DFT results

1. Cl on O's site in amorphous In-Ga oxide (In:Ga = 1:2), at an O site originally bonded to Ga at 1.88 Å, Ga at 1.94 Å, Ga at 2.03 Å, Ga at 2.07 Å, Fermi level at the conduction band minimum, against ½Cl2 and ½O2: HSE06 (relaxed in HSE06) (remark: a learned potential made the glass; not checked against measurements; one site in one model; includes a lasting rearrangement of the glass) E_f (q = +1) 3.36 eV, E_f (q = -1) 4.39 eV
2. W(CH₃)₃(CH) on the (110) surface of tungsten: r²SCAN+rVV10//rev-vdW-DF2 (remark: the same calculation in rev-vdW-DF2 missed its lab check) formation energy relative to W(s), CH₄(g) and H₂(g) 1.51 eV
3. CH₃C(CH₂)C(CH₂)CH₂ adsorbed on CsCl-type RuSi(110) with Ru/Si termination: rev-vdW-DF2 (remark: this method missed its lab check) reaction energy of formation from gaseous CH₄ and gaseous H₂ 5.12 eV
4. (CH₃)₃CN–MoSi₂(110) adsorption system (tetragonal substrate, molybdenum/silicon surface termination): r²SCAN+rVV10//rev-vdW-DF2 (remark: the same calculation in rev-vdW-DF2 missed its lab check) reaction energy to form it from the gases CH₄, NH₃ and H₂ 1.48 eV